{"compound": "hexagonal lithium barium copper arsenide LiBa2CuAs2", "space_group": "P-6m2", "method": "PET-OMat-S (machine-learned potential)", "formation energy from the elements [eV per atom]": -0.85}
{"compound": "orthorhombic Cu-Co-Pt-Pd compound CuCoPtPd", "space_group": "Pmmm", "method": "PBEsol+DMFT", "max. long-lived d moment (PM state) [μB]": 1.803, "largest instantaneous d-shell magnetic moment [μB]": 1.970}
{"compound": "TaRh2Al", "space_group": "P4/mmm", "system": "-1% uniaxial strain along [110]", "method": "rev-vdW-DF2", "atomic volume [A^3/atom]": 14.4}
{"compound": "monoclinic Mg2SiGeP2As2", "space_group": "C2", "system": "C2 ordered phase, 67% dissimilar pairs", "method": "HSE06", "calculated energy gap [eV]": 2.00}
{"compound": "monoclinic AlBNP", "space_group": "C2/m", "method": "rev-vdW-DF2", "formation energy from the elements [eV per atom]": -0.69}
{"compound": "monoclinic C2H8MnN2O4Te2", "space_group": "P2_1/c", "system": "under an applied pressure of 8 GPa", "method": "HSE06", "conduction-band effective mass [m_0]": 0.64}
{"compound": "tetragonal magnesium copper zinc oxide MgCuZn2O4", "space_group": "I-42m", "method": "MACE-MPA-0 (machine-learned potential)", "polycrystalline shear modulus in the Voigt-Reuss-Hill approximation [GPa]": 27.44, "Young's modulus E in the Hill approximation [GPa]": 76.16, "C11 [GPa]": 121.9, "C12 [GPa]": 107.0, "C13 [GPa]": 105.2, "C33 [GPa]": 142.4}
{"compound": "RbCd2Zn2As3", "space_group": "P-4m2", "method": "WC", "remark": "doubtful: it includes the strain energy of another functional's geometry", "formation energy from the elements [eV per atom]": -0.20}
{"compound": "tetragonal scandium titanium ruthenium boride ScTiRu6B", "space_group": "P4/nmm", "method": "TM", "remark": "doubtful: it includes the strain energy of another functional's geometry", "energy difference ΔE with respect to the F-43m ordered configuration [meV/atom]": -16.10}
{"compound": "AgSb2BiSe6", "system": "ultrathin sheet", "method": "revTPSS", "orientationally averaged effective hole mass (harmonic average) [m_0]": 0.265}
{"compound": "Mg5Pd4Pt", "space_group": "P4/mmm", "system": "+2.25% shear strain between [100] and [001]", "method": "PET-OMAD-S (machine-learned potential)", "strain-induced change in total energy [meV/atom]": 1.706, "shear stress [GPa]": 1.559}
{"compound": "tetragonal Co-Pt-Cu compound Co4PtCu4", "space_group": "I4/mmm", "method": "PBEsol", "DOS within ~0.2 eV of EF [states/eV per atom]": 1.050, "spin polarisation near the Fermi level [%]": -68.12, "largest local magnetic moment (spin contribution) [μB]": 1.599}
{"compound": "orthorhombic manganese cobalt silicide Mn2CoSi3", "space_group": "Cmmm", "method": "PET-OMat-S (machine-learned potential)", "remark": "not the ground state; without LO-TO splitting", "highest-frequency Γ mode without LO–TO splitting [cm^-1]": 448}
{"compound": "SiSn", "space_group": "F-43m", "method": "r2SCAN", "absorption edge at α = 10 μm⁻¹ [eV]": 1.777, "R(589 nm) [%]": 47.07, "589 nm refractive index": 4.798, "Im(ñ) at 589 nm": 1.627, "193 nm refractive index": 0.720, "Im(ñ) at 193 nm": 2.354}
{"compound": "cubic Pd-Cd compound Pd7Cd", "space_group": "Fm-3m", "method": "PET-MAD-S 1.6 (machine-learned potential)", "polycrystalline shear modulus in the Voigt-Reuss-Hill approximation [GPa]": 44.27, "Young's modulus E in the Hill approximation [GPa]": 121.5, "C11 [GPa]": 191.9, "C12 [GPa]": 142.6, "C44 [GPa]": 65.46, "Poisson's ratio (Voigt–Reuss–Hill average)": 0.373}
{"compound": "Ba4AgAu2Bi", "space_group": "R3m", "system": "R3m order with 25% unlike pairs", "method": "PET-OMat-S (machine-learned potential)", "formation energy from the elements [eV per atom]": -0.65}
{"compound": "orthorhombic Li2BiSbS2Cl4", "space_group": "Amm2", "method": "r2SCAN+D3(BJ)", "absorption edge at α = 10 μm⁻¹ [eV]": 3.435, "R(589 nm) [%]": 20.04, "589 nm refractive index": 2.621, "Im(ñ) at 589 nm": 0.000, "193 nm refractive index": 1.397, "Im(ñ) at 193 nm": 1.771}
{"compound": "tetragonal ordered Ta0.1Nb0.9", "space_group": "P4/mmm", "system": "-1% isotropic strain within the (001) plane", "method": "r2SCAN", "atomic volume [A^3/atom]": 17.8}
{"compound": "hexagonal magnesium gold antimonide MgAuSb", "space_group": "P6_3/mmc", "method": "revTPSS", "DOS within ~0.2 eV of EF [states/eV per atom]": 0.245}
{"compound": "tetragonal U-Ir-Ga compound UIrGa5", "space_group": "P4/mmm", "method": "PBEsol+SOC", "DOS within ~0.2 eV of EF [states/eV per atom]": 0.665}
{"compound": "shandite-type Ni3In2Se2", "system": "+2% isotropic strain within the (0001) plane", "method": "r2SCAN", "DOS within ~0.2 eV of EF [states/eV per atom]": 0.506, "strain-induced change in total energy [meV/atom]": 5.378, "mean in-plane stress (negative in compression) [GPa]": 2.531}
{"compound": "VPt4Ge3", "space_group": "I4/mmm", "method": "BEEF-vdW", "formation energy from the elements [eV per atom]": -0.18}
{"compound": "cubic Cu3Si (tricopper silicide)", "space_group": "Fm-3m", "method": "HSE06", "bulk modulus B [GPa]": 139}
{"compound": "WMoRuNi", "space_group": "Pmm2", "system": "+0.8% uniaxial strain along [010]", "method": "r2SCAN", "atomic volume [A^3/atom]": 14.0}